crystal, system, theory, remark, result
amorphous InGaZnO4, "O atom (neighbours Ga at 1.91 Å (which has 5 O), In at 2.11 Å (5 O), In at 2.15 Å (6 O); 2.41 Å from the defect) at an O vacancy (charge 0; the missing O was bonded to 1 In and 3 Ga; nearest metals Ga at 1.8 Å, Ga at 2.3 Å, Ga at 2.3 Å, In at 2.4 Å and Ga at 3.6 Å), 1 eV broadening, energy scale calibrated to ZnO's measured peak", LAK with a full core hole on r2SCAN geometries, not checked against measurements; a learned potential made the glass; it may ionize in a larger cell, "O K-edge σ_abs at peak 1 of 5 0.95 Mb; σ_peak (O K-edge, 2nd of 5 peaks) 0.78 Mb; O K-edge absorption cross section at the 3rd of 5 peaks 0.73 Mb; σ_abs at the 4th of 5 O K-edge maxima 0.55 Mb; σ_abs at the 5th of 5 O K-edge maxima 0.36 Mb"
amorphous SiO2 surface bearing 4.1 OH groups per nm², "reaction O-H* + Hf(NEtMe)4 → O-Hf(NEtMe)3* + HNEtMe (Hf(NEtMe)4 = tetrakis(ethylmethylamido)hafnium) at a full inhibitor layer of butylphosphonic acid (bound by BuPO3H2 + OH* → PC4H10O3* + H2O; 3.4 per nm²), less one molecule per cell,, surface cell area 1.45 nm², p = 10 Pa", transition-state theory on ωB97M-V//r2SCAN+rVV10, not checked against measurements; an unconfirmed saddle; one patch of a glass that a learned potential made; the slab has a lower form; with estimated vibrations, "log10 of the first-order rate constant for reaction of the adsorbed species, in s⁻¹, at 250 °C 5.9"